Computed values

tetragonal Pb3RuFe2O9 (P4/mmm) / DFT (r2SCAN) (remark: doubtful) / heat of formation -1.31 eV/atom
LiIn3P2Te2 (P-4m2) / DFT (r2SCAN) / heat of formation -0.56 eV/atom
tetragonal K3Au2Br5 (I4/mmm) / DFT (PBEsol) / heat of formation -0.96 eV/atom
Lu3ZrRu4 (C2/m) / MACE-MPA-0 (machine-learned potential) / heat of formation -0.54 eV/atom
monoclinic Au2InGa4 (C2/m) / PET-MAD-S 1.6 (machine-learned potential) / heat of formation -0.04 eV/atom
Sn7Ge7Si2 (P3m1) / MS1 (remark: doubtful: it includes the strain energy of another functional's geometry) / heat of formation 0.10 eV/atom
hexagonal WMnGaC (P-6m2) / DFT (r2SCAN) (remark: doubtful) / heat of formation -0.05 eV/atom
tetragonal Y2Ga2Si2N (I4/mmm) / PET-MAD-S 1.6 (machine-learned potential) / heat of formation -0.56 eV/atom
orthorhombic Sc5P4Se (Immm) / DFT (r2SCAN) / heat of formation -1.78 eV/atom
tetragonal Ti3Ga (I4/mmm) / RPA@PBEsol (remark: doubtful: it includes the strain energy of another functional's geometry) / heat of formation -0.32 eV/atom
LaInWO6 (P312) / DFT (r2SCAN) / heat of formation -2.64 eV/atom
trigonal AuAgCu6In4 (P3m1) / MACE-MPA-0 (machine-learned potential) / heat of formation 0.06 eV/atom
Mn5Fe (Amm2) / TM (remark: doubtful: it includes the strain energy of another functional's geometry) / heat of formation 0.08 eV/atom
tetragonal Nb5Ir4Pd (P4/mmm) / DFT (LDA) (remark: doubtful: it includes the strain energy of another functional's geometry) / heat of formation -0.50 eV/atom
rhombohedral Ag3Sn4 (R-3m) / DFT (PBEsol) / heat of formation 0.07 eV/atom
orthorhombic BaNiPb2 (Cmcm) / DFT (LDA) / heat of formation -0.35 eV/atom
rhombohedral SrPtBr6 (R-3) / PET-OMat-S (machine-learned potential) / heat of formation -1.07 eV/atom
tetragonal Zr4GaB (P4/mcc) / DFT (r2SCAN) / heat of formation -0.43 eV/atom
tetragonal HfPt3Zn2 (P4/mmm) / DFT (PBEsol) / heat of formation -0.71 eV/atom
Cs2CuTe2 (C2/m) / DFT (PBEsol) / heat of formation -0.62 eV/atom
HfPdMn (I4mm) / hybrid DFT (HSE06) / heat of formation -0.49 eV/atom
trigonal Ge2Bi2S5 (P-3m1) / DFT (LDA) / heat of formation -0.40 eV/atom
CrCoPt6 (P4mm) / hybrid DFT (HSE06) (remark: doubtful: it includes the strain energy of another functional's geometry) / heat of formation -0.38 eV/atom
trigonal Mo2Nb2CN (P3m1) / hybrid DFT (HSE06) (remark: doubtful: it includes the strain energy of another functional's geometry) / heat of formation -0.44 eV/atom
orthorhombic Sn5Mg2Se3Te4 (Imm2) / DFT (r2SCAN) (remark: doubtful: it includes the strain energy of another functional's geometry) / heat of formation -0.51 eV/atom
tetragonal CaHfN2 (I41/amd) / TM (remark: doubtful: it includes the strain energy of another functional's geometry) / heat of formation -1.57 eV/atom
trigonal HfTaSnS6 (P3m1) / HSE06+D3(BJ) (remark: doubtful: it includes the strain energy of another functional's geometry) / heat of formation -1.18 eV/atom
CF5NS2 (P-1) / rev-vdW-DF2 / heat of formation -0.99 eV/atom
monoclinic WPtS4 (P2/m) / vdW-DF-C09 (remark: doubtful: it includes the strain energy of another functional's geometry) / heat of formation -0.54 eV/atom
monoclinic La4AgZn2Al (C2/m), C2/m order / DFT (r2SCAN) (remark: doubtful: it includes the strain energy of another functional's geometry) / heat of formation -0.32 eV/atom
monoclinic ZrTiB2 (P21/c) / PET-OMat-S (machine-learned potential) / heat of formation -0.72 eV/atom
trigonal Pt3S2Se2Te2 (P3m1) / rev-vdW-DF2 / heat of formation -0.36 eV/atom